DFT results

formula, symmetry, theory, result
LiTl2TaS4, I-4, GGA-PBE, atomic volume 28.1 Å³/atom
LuPd2Al3, P6/mmm, r2SCAN meta-GGA, formation enthalpy -0.86 eV atom⁻¹
SmTbMn2O6, Pmn21, r2SCAN+U+rVV10, formation enthalpy -3.05 eV atom⁻¹
TlAgC2N2, No. 123, r2SCAN meta-GGA, atomic volume 20.9 Å³/atom